Task: estimate the HSE06-D3(BJ)//r²SCAN+rVV10 result for the reaction O-Zr(NMe2)3* → O-Zr(NMe2)(NMeCH2)* + HNMe2 (hydrogen transfer between ligands; following O-H* + Zr(NMe2)4 → O-Zr(NMe2)3* + HNMe2; the grafted Zr is bonded to one O and one OH of the surface) on α-cristobalite SiO2(101) surface with a single-silanol density of 4.9 nm⁻² (1.63 nm² cell) (remark: not checked against measurements; a lower path may exist; other bonds change too).
Answer: reverse activation barrier measured from the adsorbed final state 1.03 eV

Q: What does HSE06-D3(BJ)//r²SCAN+rVV10 give for the etch step ClF3(g) → ClF (near the surface, with no covalent bond to it) + 2 F (together on the site's own Si), with the surface's Si-Si (the named bond) parted (the first reaction of ClF3 near the Si-Si back bond of (*Si)3SiF) on Si(111) with one F on each top Si atom (1.15 nm² cell) (remark: r2SCAN+rVV10 missed its lab check on barriers; a structure isn't fully relaxed; another bond may react more easily; its electronic state is in doubt)?
A: The activation barrier in the reverse direction is 4.03 eV.